Calculated properties

r2SCAN with HSE06 band edges + a polaron self-interaction correction predicts that a Ca dopant on an Al site (Ca_Al) in Al7BN8 [Cm] (an ordered alloy, on the 4b site with 4 N neighbours at a mean 1.90 Å) (remark: a lower state may be missing; the host's gap may be too narrow; this method missed its lab check) has a charge-state transition level (0/-1) referenced to the VBM of 1.48 eV and a charge-state transition level (0/-1) under the CBM of 3.60 eV.

HISS predicts that the O-Zn pair (O_i–Zn_Si) in diamond cubic silicon [Fd-3m] (net spin 1 μB at charge -1 and 0 μB at charge -2) (remark: the pair isn't bound at some charges; this method missed its lab check) has a charge-state transition level (-1/-2) referenced to the VBM of 1.18 eV and a charge-state transition level (-1/-2) under the CBM of 0.24 eV.

r2SCAN gives the P vacancy (V_P) in cubic gallium phosphide (net spin 0 μB at charge -1 and 1 μB at charge -2) (remark: one charge is never the lowest (negative U); this method missed its lab check) a charge-state transition level (-1/-2) referenced to the VBM of 1.74 eV and a charge-state transition level (-1/-2) under the CBM of 0.11 eV.

r2SCAN with HSE06 band edges predicts that a Re dopant on a Zr site (Re_Zr) in HZO (HfZrO4) [Cmmm] (remark: spin-orbit coupling matters here, and is left out; less sure for a partly filled d or f shell; a charge may not be stable; the carriers may be the host's own; the host's gap may be too narrow) has a charge-state transition level (-2/-3) referenced to the VBM of 5.10 eV and a charge-state transition level (-2/-3) under the CBM of 0.20 eV.

HSE06 + a hydrogenic model with r2SCAN's band mass gives the Cu interstitial (Cu_i) in indium aluminum phosphide (InAlP2) [P-4m2] (remark: a lower state may be missing; less sure for a partly filled d or f shell; this method missed its lab check) a charge-state transition level (+1/0) referenced to the VBM of 2.22 eV and a charge-state transition level (+1/0) under the CBM of 0.05 eV.

r2SCAN with HSE06 band edges gives a Nb dopant on an Al site (Nb_Al) in luzonite Ga3AlAs4 [P-43m] (an ordered alloy) (remark: less sure for a partly filled d or f shell) a charge-state transition level (+1/0) referenced to the VBM of 0.42 eV and a charge-state transition level (+1/0) under the CBM of 1.25 eV.

r2SCAN+rVV10 predicts that interstitial Mn inside the layer in free-standing monolayer 2H-MoTe2 (remark: such values missed their lab check) has a charge-state transition level (+1/0) referenced to the VBM of 0.23 eV, a charge-state transition level (+1/0) under the CBM of 0.95 eV, an ε(+1/0) − E_vac of -4.85 eV, a charge-state transition level (0/-1) referenced to the VBM of 1.26 eV, a charge-state transition level (0/-1) under the CBM of -0.09 eV and an ε(0/-1) − E_vac of -3.81 eV.

G₀W₀@r2SCAN + r2SCAN+rVV10 relaxation energies predicts that a Nb dopant on an In site (Nb_In) in indium aluminum arsenide (In3AlAs4) [P-43m] (an ordered alloy) (remark: spin-orbit coupling matters here, and is left out; less sure for a partly filled d or f shell; a charge may not be stable; not converged with the cell's size; not checked against measurements) has a charge-state transition level (+2/+1) referenced to the VBM of 0.33 eV.

r2SCAN+rVV10 on r2SCAN geometries gives amorphous HfO2 with one added Ga atom (mean over cells' lowest sites) (remark: not checked against measurements; a learned potential made the glass) a charge-state transition level (+3/+1) referenced to the VBM of 2.81 eV.

HISS gives a Sn dopant on an Al site (Sn_Al) in α-alumina (net spin 0 μB at charge +1 and 1 μB at charge 0) (remark: one charge is never the lowest (negative U); this method missed its lab check) a charge-state transition level (+1/0) referenced to the VBM of 6.82 eV and a charge-state transition level (+1/0) under the CBM of 2.62 eV.

r2SCAN with HSE06 band edges gives a Pb dopant on a Mg site (Pb_Mg) in magnesium zinc selenide (MgZn7Se8) [F-43m] (an ordered alloy) (remark: spin-orbit coupling matters here, and is left out; the host's gap may be too narrow) a charge-state transition level (+2/+1) referenced to the VBM of 0.52 eV, a charge-state transition level (+2/+1) under the CBM of 1.97 eV, a charge-state transition level (+1/0) referenced to the VBM of 1.17 eV and a charge-state transition level (+1/0) under the CBM of 1.33 eV.

G₀W₀@r2SCAN + r2SCAN+rVV10 relaxation energies predicts that the Au interstitial (Au_i) in arsenic triselenide (As2Se3) [C2/m] (remark: a lower state may be missing; spin-orbit coupling matters here, and is left out; less sure for a partly filled d or f shell; not converged with the cell's size; not checked against measurements) has a charge-state transition level (+1/-1) referenced to the VBM of 0.63 eV.

HSE06 predicts that a Zn dopant on a Ge site (Zn_Ge) in Ge4Se3S [P-1] (an ordered alloy, on the 2i site with 1 S + 2 Se neighbours at a mean 2.53 Å) (remark: a charge may not be stable) has a charge-state transition level (0/-2) referenced to the VBM of 1.29 eV and a charge-state transition level (0/-2) under the CBM of 0.17 eV.

HSE06 predicts that the B interstitial (B_i) in silicon carbodiimide nitride (Si2CN4) [Aea2] (remark: a lower state may be missing; the host's gap may be too narrow; this method missed its lab check) has a charge-state transition level (+1/-1) referenced to the VBM of 3.38 eV, a charge-state transition level (+1/-1) under the CBM of 2.41 eV and a charge-state transition level (-1/-2) under the CBM of 1.43 eV.

G₀W₀@r2SCAN + r2SCAN+rVV10 relaxation energies predicts that the N interstitial (N_i) in magnesium cadmium telluride (Mg3CdTe4) [P-43m] (an ordered alloy) (remark: a lower state may be missing; spin-orbit coupling matters here, and is left out; the host's gap may be too narrow; not converged with the cell's size; not checked against measurements) has a charge-state transition level (0/-1) referenced to the VBM of 1.56 eV.

r2SCAN predicts that the Si vacancy next to a vanadium dopant on a Si site in 4H-silicon carbide (on the hexagonal site of Si and the quasi-cubic site of Si, net spin 1 μB at charge 0 and 2 μB at charge -1) (remark: the same atoms are lower as another defect; the spin is unsure; may be a broken-symmetry spin state; this method missed its lab check) has a charge-state transition level (0/-1) referenced to the VBM of 1.16 eV and a charge-state transition level (0/-1) under the CBM of 1.45 eV.